First-principles data

Formula	Space group	Method	Result
Pt5NiMn2	Pbam	r2SCAN	site-projected magnetic moment of Mn 3.97 Bohr magnetons; site-projected magnetic moment of Ni 1.00 Bohr magnetons
SrMg5	P6/mmm	r2SCAN	closest Mg–Mg contact distance 3.08 Å; distance between the nearest strontium and magnesium atoms 3.58 Å
FePdPt4P	P4/mmm	r2SCAN	calculated band gap 0.00 eV
K3ReTeO8	R3m	r2SCAN	effective mass of holes in the a–b plane 2.5 m0